DFT results

Q: What does GGA-PBE give for the (001) facet of tetragonal lithium metaaluminate (LiAlO2) (P41212) (7.9 Å thick layer)?
A: The E_vac − E_CBM is 2.52 eV.

Q: What does GGA-PBEsol give for the (11-20) facet of rhombohedral CuNbO3 (R-3c) (10.3 Å thick layer)?
A: The E_vac − E_CBM is 4.72 eV.

Q: What does DFT-LDA give for the (10-10) facet of hexagonal magnesium sulphide (MgS) (P63mc) (3.4 Å thick layer)?
A: The E_vac − E_CBM is 2.91 eV.

Q: What does GGA-PBE give for a freestanding sheet of rhombohedral SSeW (R3m) (layer count 3) (remark: doubtful)?
A: The E_vac − E_CBM is 5.13 eV.

Task: estimate the r2SCAN+rVV10 result for a freestanding sheet of hexagonal boron nitride (BN) (P-6m2) (layer count 2) (remark: doubtful).
Answer: E_vac − E_CBM 1.05 eV
In experiments on BN (cubic, F-43m), the electron affinity is -0.3 eV.

Q: What does GGA-PBE give for the (001) surface of BaH2 (Pnma) (11.6 Å film)?
A: The E_vac − E_CBM is 1.09 eV.

Task: estimate the HSE06@PBE result for the (001) facet of β-NOTa (P21/c) (7.6 Å thick layer).
Answer: E_vac − E_CBM 4.48 eV

Q: What does revPBE give for the (10-10) facet of wurtzite gallium(III) phosphide (P63mc) (10.1 Å thick layer)?
A: The E_vac − E_CBM is 3.57 eV.
In experiments on GaP (cubic, F-43m), the electron affinity is 3.8 eV.

Q: What does PBE+rVV10L give for the (110) facet of zinc-blende indium(III) nitride (5.4 Å thick layer)?
A: The E_vac − E_CBM is 4.58 eV.
In experiments on InN (P63mc), the electron affinity is 5.8 eV.

Task: estimate the r2SCAN meta-GGA result for the (001) facet of orthorhombic cesium triiodide (CsI3) (Pnma) (5.0 Å thick layer).
Answer: E_vac − E_CBM 3.93 eV

Q: What does rev-vdW-DF2 give for a neutral Se vacancy (site 1 of 4) in a sheet of BiSb3Se4Te2 (20-atom cell)?
A: The E_vac − E_CBM is 4.74 eV.

Q: What does r2SCAN meta-GGA give for the (11-20) surface of GaAl2P3 (P3m1) (7.7 Å film)?
A: The E_vac − E_CBM is 4.20 eV.

Task: estimate the HSE06 hybrid DFT result for the (110) facet of tetragonal BiGa2Sb (I-42d) (4.5 Å thick layer).
Answer: E_vac − E_CBM 3.62 eV

Task: estimate the HSE06@PBE result for a freestanding sheet of monoclinic ordered MoS1.5Se0.5 (Cm) (layer count 2) (remark: doubtful).
Answer: E_vac − E_CBM 4.27 eV

Q: What does r2SCAN meta-GGA give for the (100) facet of argutite (germanium oxide) (8.9 Å thick layer)?
A: The E_vac − E_CBM is 5.82 eV.

Q: What does RPBE give for the (100) surface of GaAl2SbAs2 (I-4m2) (4.2 Å film)?
A: The E_vac − E_CBM is 3.41 eV.

Task: estimate the GGA-PBEsol result for the (0001) facet of alpha-quartz silicon dioxide (9.1 Å thick layer).
Answer: E_vac − E_CBM 4.69 eV
When SiO2 (amorphous) is measured, the electron affinity is 0.9 eV (300 K, approximate).

Task: estimate the rSCAN result for the (001) facet of orthorhombic indium(I) chloride (InCl) (Cmcm) (11.2 Å thick layer).
Answer: E_vac − E_CBM 3.29 eV

Q: What does PBE+D3 give for the (10-10) facet of β-potassium bismuth sulfide (4.8 Å thick layer)?
A: The E_vac − E_CBM is 3.30 eV.

Q: What does r2SCAN+rVV10 give for a sheet of HfNBr (Pmmn) (3 layers)?
A: The E_vac − E_CBM is 3.87 eV.

Q: What does GGA-PBE give for neutral antimony on the tellurium site (Sb_{Te}) (next to 1 Bi and 2 In) in a sheet of Bi2InSbTe6 (calculated in a cell of 20 atoms)?
A: The E_vac − E_CBM is 5.08 eV.

Q: What does HSE06@PBE give for a sheet of skippenite (Bi2Se2Te) (R-3m) (3 layers)?
A: The E_vac − E_CBM is 4.62 eV.

Task: estimate the DFT-LDA result for the (100) facet of monoclinic InN3Sc2 (C2/m) (9.5 Å thick layer).
Answer: E_vac − E_CBM 4.34 eV

Task: estimate the HSE06 hybrid DFT result for a sheet of SnSSe (Cm) (2 layers) (remark: doubtful).
Answer: E_vac − E_CBM 5.01 eV